Calculated properties

| Compound | Symmetry | Case | Method | Result |
|---|---|---|---|---|
| GaLuO3 | P2/m | - | HSE | calculated smallest direct gap 3.388 eV |
| C$_{12}$H$_{10}$Cl$_{2}$HgN$_{2}$O$_{4}$ | P$\bar{1}$ | (001)-plane biaxial strain: -4.5% | r2SCANh | calculated smallest direct gap 3.475 eV |
| GaNaSe$_{2}$ | Ibam | - | r2SCAN+D3(BJ) | calculated smallest direct gap 2.191 eV |
| La2AsPO8 | I-4 | +2% uniaxial strain along [100] | HSE | calculated smallest direct gap 6.512 eV; energy relative to the unstrained cell 1.822 meV/atom; uniaxial stress, positive in tension 2.249 GPa |
| Cd3Be2Se4Te | R3m | +2% uniaxial strain along [0001] | mBEEF | calculated smallest direct gap 0.426 eV |
| Cl$_{6}$HgSi | R$\bar{3}$ | - | DD-r2SCANH | calculated smallest direct gap 3.614 eV |
| LiNbO$_{2}$ | P6$_{3}$/mmc | uniaxial strain ε = +3% along [1$\bar{1}$00] | B3PW91 | calculated smallest direct gap 2.549 eV |
| MgZn6Te7 | R3m | +1.5% biaxial strain in the (11-20) plane | HSE | calculated smallest direct gap 2.084 eV |
| Mg$_{2}$Se$_{2}$TeZn | I$\bar{4}$m2 | - | RS-DDH | calculated smallest direct gap 2.840 eV |
| Bi$_{3}$InTe$_{6}$ | R3m | - | HSE06+D3(BJ) | calculated smallest direct gap 0.918 eV |
| Ba2SrI6 | P-62m | +1.6% uniaxial strain along [11-20] | DD-RSH-CAM | calculated smallest direct gap 4.448 eV |
| Cl$_{4}$PbRb$_{2}$ | C2/m | - | RS-DDH | calculated smallest direct gap 5.702 eV |